DFT (r2SCAN) predicts that Ag₃GeF₇ [Cm, #8] (remark: signs depend on the cell's orientation) has a Pockels coefficient r11 of 0.67 pm/V, a Pockels coefficient r62 of -0.26 pm/V, a Pockels coefficient r42 of 0.15 pm/V and a Pockels coefficient r21 of 0.11 pm/V.

r2SCAN+rVV10 and HSE06 gives C14H24Cl12MnN8Nb6 [Fm-3m] a static dielectric constant ε_0 of 4.6.